Computed values

Crystal; Space group; System; Functional; Remark; Result
CaNiSi2; -; thin film exposing the (11-20) face, about 8 Å thick (on the ordered crystal's own axes), with Sr for the outermost Ca; SG4; -; average DOS within approximately ±0.2 eV of the Fermi level 0.428 states/eV per atom
WCr4; I4/m; (110) surface, 4.6 Å film; LDA; -; average DOS within approximately ±0.2 eV of the Fermi level 1.293 states/eV per atom
(010)-oriented WIrO4 surface; Cmmm, orthorhombic; 6.7 Å film; LDA; -; average DOS within approximately ±0.2 eV of the Fermi level 0.824 states/eV per atom
(10-10)-oriented Sc4RhPd2Ag surface; R-3m, rhombohedral; 4.0 Å film; PBEsol; -; average DOS within approximately ±0.2 eV of the Fermi level 0.795 states/eV per atom
(110)-oriented Hf3ZrC4 surface; P4/mmm, tetragonal; 6.9 Å film; r²SCAN+rVV10+SOC; -; average DOS within approximately ±0.2 eV of the Fermi level 0.160 states/eV per atom
(110)-oriented Sc3AuAl2 surface; P4/mmm, tetragonal; 4.8 Å film; AM05; -; average DOS within approximately ±0.2 eV of the Fermi level 1.166 states/eV per atom
Pt3Cu7; C2/m, monoclinic; -; optPBE-vdW; -; average DOS within approximately ±0.2 eV of the Fermi level 0.404 states/eV per atom
(010)-oriented TiMn2Pt3 surface; Cmmm, orthorhombic; 5.9 Å film; PBEsol; "not the ground state; doubtful"; average DOS within approximately ±0.2 eV of the Fermi level 0.747 states/eV per atom
(110)-oriented SrY4Rh5 surface; P4/mmm, tetragonal; 9.6 Å film; BLYP; doubtful; average DOS within approximately ±0.2 eV of the Fermi level 0.642 states/eV per atom
(110)-oriented WAgCu surface; I4mm, tetragonal; 13.5 Å film; HSE12; -; average DOS within approximately ±0.2 eV of the Fermi level 0.433 states/eV per atom
TiTaMn; -; thin film exposing the (110) face, about 11 Å thick, with Fe for the outermost Mn; OFR2; -; average DOS within approximately ±0.2 eV of the Fermi level 0.808 states/eV per atom
(100)-oriented Ag3SiTe4 surface; I-42m, tetragonal; 15.4 Å film; TM; -; average DOS within approximately ±0.2 eV of the Fermi level 0.416 states/eV per atom
(10-10)-oriented Mg2Pd3Sn surface; P-3m1, trigonal; 7.8 Å film; HSE06; -; average DOS within approximately ±0.2 eV of the Fermi level 0.330 states/eV per atom
(11-20)-oriented Fe2CoNi surface; R3m, rhombohedral; 7.4 Å film; PBEsol; doubtful: the cells may differ in a second way, such as a distortion that only some of them made, so their differences needn't come from the stated change; "average DOS within approximately ±0.2 eV of the Fermi level 1.121 states/eV per atom; degree of spin polarisation around E_F -66.60 %"
(010)-oriented La2NiAu2 surface; C2/m, monoclinic; 6.0 Å film; r2SCAN; -; average DOS within approximately ±0.2 eV of the Fermi level 0.757 states/eV per atom
(100)-oriented CaMg2Cu4 surface; I4/mmm, tetragonal; 6.6 Å film; PBEsol; doubtful; average DOS within approximately ±0.2 eV of the Fermi level 0.499 states/eV per atom
SrIrPdGa2; P4/nmm; (100) surface, 6.5 Å film; LDA; doubtful; average DOS within approximately ±0.2 eV of the Fermi level 0.601 states/eV per atom
Ni5SiSe2; I4/mmm, tetragonal; free-standing 2D crystal, 1 layer; v2-sregTM; -; average DOS within approximately ±0.2 eV of the Fermi level 0.581 states/eV per atom
(110)-oriented LaGaSe2 surface; Cmcm, orthorhombic; 8.2 Å film; r²SCAN+rVV10; -; average DOS within approximately ±0.2 eV of the Fermi level 0.172 states/eV per atom
(110)-oriented Ni3Ga2Al surface; P4/mmm, tetragonal; 8.1 Å film; r²SCAN+rVV10; -; average DOS within approximately ±0.2 eV of the Fermi level 0.494 states/eV per atom
Nb2Rh; I4/mcm; (101) surface, 10.0 Å film; HSE06; -; average DOS within approximately ±0.2 eV of the Fermi level 0.793 states/eV per atom
tantalum ditelluride; R3m, rhombohedral; free-standing 2D crystal, 2 layers; r²SCAN+rVV10; -; average DOS within approximately ±0.2 eV of the Fermi level 0.873 states/eV per atom
Ba3Al2GeSi; -; thin film exposing the (100) face, about 11 Å thick (on the ordered crystal's own axes), with Cd for the outermost Al; HSE06; -; average DOS within approximately ±0.2 eV of the Fermi level 0.489 states/eV per atom
(100)-oriented La2Sb surface; I4/mmm, tetragonal; 4.6 Å film; PBEsol; -; average DOS within approximately ±0.2 eV of the Fermi level 1.832 states/eV per atom